Calculated properties

Calculations on a Si dangling bond (backed by two O and one Si) with added CH3 near the interface of SiO2 on Si(001) (model 2) (0.9 Å into the a-SiO$_{2}$ from interface 1) with r²SCAN (remark: one site in one model; its depth differs with its charge; this method missed its lab check) yield a C-H bond length, charge state 0 of 1.094 angstrom, a harmonic C–H stretching wavenumber in charge state 0 of 3060 cm-1, an anharmonic ν(C-H), q = 0 of 2946 cm-1, a harmonic C-D stretch wavenumber at charge state 0 of 2247 cm-1 and an anharmonic C-D stretch wavenumber at charge state 0 of 2185 cm-1.